2H-tungsten diselenide [P6$_{3}$/mmc], uniaxial [11-20] strain of +3%, laterally clamped; GW (G0W0 from PBE); computed energy band gap 1.16 eV; vs observed: WSe2 (P63/mmc): band gap 1.2 eV (n-type)
Bi4S3Te3, sheet, +1.6% biaxial strain in its plane; HSE; computed energy band gap 0.92 eV
ordered Zr$_{0.5}$Hf$_{0.5}$O$_{2}$ [P-4m2], +2% (001) biaxial strain, out-of-plane dimension fixed; GW (G0W0 from PBE); computed energy band gap 5.47 eV
Ga$_{2}$AlP$_{3}$ (gallium aluminum phosphide) [P3m1]; LDA; computed energy band gap 1.30 eV